* a-InGaZnO (In:Ga:Zn = 1:2:1), In atom (neighbours O at 2.05, 2.09, 2.17, 2.17 and 2.28 Å; nearest metal In at 2.92 Å; 2.22 Å from the defect) at an O vacancy (charge +1; the missing O was bonded to 3 In; nearest metals In at 2.0 Å, In at 2.2 Å, In at 2.8 Å, Ga at 3.3 Å and Ga at 3.9 Å): r²SCAN (remark: not checked against measurements; a learned potential made the glass; this method's Ga and In couplings were 30 to 70% too small in two measured radicals; the isotropic part lacks core polarization; this form is never the stable one in HSE06) A_iso(¹¹⁵In) 1029 MHz, weakest principal hyperfine coupling to the indium-115 nucleus 979 MHz, principal ¹¹⁵In hyperfine coupling constant of intermediate magnitude 982 MHz, ¹¹⁵In hyperfine interaction along the principal axis of strongest coupling 1127 MHz
* B2Co2La in I4/mmm, r2SCAN lattice parameters and atomic positions: PBEsol + Boltzmann transport with a constant relaxation time (remark: the same calculation in r2SCAN missed its lab check on Hall coefficients for a constant mean free path) ordinary RH (B ∥ a, B → 0, 295 K) -0.420 ×10⁻¹⁰ m³/C, ordinary weak-field Hall coefficient at 295 K with the field along the c axis (negative for electron-like carriers) 3.90 ×10⁻¹⁰ m³/C, 295 K ordinary Hall coeff. (low field, avg. over directions, − for electrons, + for holes) 1.02 ×10⁻¹⁰ m³/C